formula & space group & system & theory & result \\
\hline
TiNb$_3$O$_8$ & Immm, orthorhombic & - & r2SCAN & density of electronic states g(E) within roughly 0.4 eV on either side of the Fermi level 0.346 states/eV per atom \\
Pt2Se3Te & P-3m1 & +2% biaxial strain in the (0001) plane, other dimensions held & LDA & density of electronic states g(E) within roughly 0.4 eV on either side of the Fermi level 0.322 states/eV per atom \\
MoReS$_2$Se$_2$ & Cm, monoclinic & uniaxially strained by -1.6% along [010] & PBE+D3(BJ) & density of electronic states g(E) within roughly 0.4 eV on either side of the Fermi level 0.378 states/eV per atom; elastic strain energy 2.197 meV per atom; tension-positive uniaxial stress -2.601 GPa \\
La$_2$Ru$_3$Fe$_3$Si$_4$ & P2/m, monoclinic & uniaxially strained by -1% along [010] & PBE & density of electronic states g(E) within roughly 0.4 eV on either side of the Fermi level 0.841 states/eV per atom; spin polarisation near the Fermi level -44.21 %; maximum local spin moment 1.556 μB; tension-positive uniaxial stress -1.260 GPa \\
Ti3W3Al2C4 & P3m1 & - & PBE & density of electronic states g(E) within roughly 0.4 eV on either side of the Fermi level 0.395 states/eV per atom \\
Ti$_3$TaSi$_8$ & Cm, monoclinic & uniaxially strained by +2.4% along [010] & AM05 & density of electronic states g(E) within roughly 0.4 eV on either side of the Fermi level 0.334 states/eV per atom \\
Ag5InPO6 & P312 & on the lattice of Ag5InAsO6 & PBEsol & density of electronic states g(E) within roughly 0.4 eV on either side of the Fermi level 0.158 states/eV per atom \\
TiSn$_3$Se$_8$ & P2/m, monoclinic & under biaxial strain of +0.75% in the (100) plane & PBE+D3(BJ) & density of electronic states g(E) within roughly 0.4 eV on either side of the Fermi level 0.387 states/eV per atom; elastic strain energy 0.870 meV per atom; half-trace of the in-plane stress tensor (compression negative) 0.740 GPa \\
Si$_4$Ge$_2$CSn & P3m1, trigonal & ordered P3m1 structure with 8% unlike-atom pairs & PBE & density of electronic states g(E) within roughly 0.4 eV on either side of the Fermi level 0.174 states/eV per atom \\
Co3Ni2Si10 & C2/m & - & PBEsol & density of electronic states g(E) within roughly 0.4 eV on either side of the Fermi level 0.212 states/eV per atom \\
W$_3$Mo$_3$Co$_7$ & R3m, rhombohedral & uniaxially strained by +2% along [0001] & PBE & density of electronic states g(E) within roughly 0.4 eV on either side of the Fermi level 1.155 states/eV per atom; spin polarisation near the Fermi level -4.90 %; maximum local spin moment 0.884 μB \\
vanadium(IV) oxide & I4/m, tetragonal & - & PBE & density of electronic states g(E) within roughly 0.4 eV on either side of the Fermi level 0.472 states/eV per atom; spin polarisation near the Fermi level 96.66 %; maximum local spin moment 1.032 μB; relative total energy (Pnma phase taken as zero) 20.73 meV per atom \\
SrHfRu2Ge2 & Pmn21 & +2% uniaxial strain along [010], other dimensions held & PBEsol & density of electronic states g(E) within roughly 0.4 eV on either side of the Fermi level 0.608 states/eV per atom \\
Co$_8$Si$_3$Ge & Pm, monoclinic & - & r2SCAN & density of electronic states g(E) within roughly 0.4 eV on either side of the Fermi level 0.659 states/eV per atom; spin polarisation near the Fermi level -39.24 %; maximum local spin moment 1.177 μB \\
Hf$_2$NbTi$_3$C$_6$ & C2/m, monoclinic & - & r2SCAN & density of electronic states g(E) within roughly 0.4 eV on either side of the Fermi level 0.184 states/eV per atom \\
Pb$_3$Zr$_2$Te$_7$ & I4/mmm, tetragonal & - & PBEsol & density of electronic states g(E) within roughly 0.4 eV on either side of the Fermi level 0.405 states/eV per atom \\